DFT results

LAK on r2SCAN geometries predicts that an H atom (neighbours Zn at 1.77 Å (which has 3 O), In at 1.88 Å (4 O); nearest O at 2.80 and 2.83 Å) at an O vacancy with one H 3.1 Å away (charge 0; as H on metal; the missing O was bonded to 1 In, 1 Ga and 1 Zn; the metals nearest to the vacant site are In at 1.7 Å, Zn at 2.2 Å, Zn at 3.2 Å, In at 3.4 Å and Ga at 3.4 Å) in amorphous InGaZnO4 of low density (4.75 g/cm³) (remark: a learned potential made the glass; this form is never the stable one in HSE06) has a s-channel spin population in the atom's projector augmented-wave sphere of 0.006 electrons.
HSE06 on r2SCAN geometries predicts that an H atom (neighbours Ga at 1.69 Å (which has 3 O), Ga at 1.78 Å (4 O), Ga at 2.10 Å (3 O); nearest O at 2.46 and 2.48 Å) at an O vacancy holding one H (charge 0; as H on metal; the missing O was bonded to 3 Ga; nearest metals Ga at 1.6 Å, Ga at 1.7 Å, Ga at 2.3 Å, Ga at 3.3 Å and Ga at 3.4 Å) in amorphous Ga-Zn-O with Ga:Zn = 5:1 (remark: a learned potential made the glass; this form is never the stable one in HSE06) has a s-channel spin population in the atom's projector augmented-wave sphere of 0.067 electrons.
r2SCAN meta-GGA gives an O atom (neighbours Ga at 1.82 Å (which has 3 O), Zn at 2.00 Å (4 O), In at 2.11 Å (5 O); 2.86 Å from the defect) at an O vacancy holding one H (charge 0; as H on metal; the missing O was bonded to 1 In, 2 Ga and 1 Zn; nearest metals Ga at 1.9 Å, Zn at 2.1 Å, Ga at 2.5 Å, In at 2.7 Å and Ga at 3.3 Å) in non-crystalline In–Ga–Zn oxide with [In]:[Ga]:[Zn] = 2:3:1 (remark: a learned potential made the glass; it may ionize in a larger cell; this form is never the stable one in HSE06) a s-channel spin population in the atom's projector augmented-wave sphere of 0.006 electrons and a p-electron spin moment of the atom within its PAW sphere of 0.034 electrons.
HSE06 on r2SCAN geometries gives an O atom (neighbours Ga at 1.92 Å (which has 3 O), In at 2.13 Å (6 O); H at 0.982 Å; 0.98 Å from the defect) at an O vacancy with one H 3.1 Å away (charge 0; as a hydroxyl; the missing O was bonded to 1 In and 2 Ga; the metals nearest to the vacant site are Ga at 1.5 Å, Ga at 1.5 Å, Ga at 3.0 Å, In at 3.0 Å and In at 3.4 Å) in amorphous In-Ga-O with In:Ga = 1:5 (remark: a learned potential made the glass; this form is never the stable one in HSE06) a s-channel spin population in the atom's projector augmented-wave sphere of 0.006 electrons and a p-electron spin moment of the atom within its PAW sphere of 0.060 electrons.